First-principles data

Compound; Space group; System; Functional; Remark; Largest spin moment on one atom [μB]
AgFeS2O8; C2/m; -; r2SCAN+rVV10; not the ground state; 4.078
tetragonal BaLaNiRuO₆(100) surface; I4̄, no. 82; 5.5 Å thin film; HSE; doubtful: the run may have ended in a false, metastable or unconverged electronic or spin state; 1.655
trigonal Cs₂MoF₆; P3̄m1, no. 164; -; SCAN+rVV10; -; 1.685
alpha-technetium(III) chloride; -; ruthenium on the technetium site (Ru(Tc)), 1 of 6 replaced; r2SCAN+D3(BJ); doubtful: the cells may be in different spin or electronic states, so their differences needn't come from the stated change; 1.000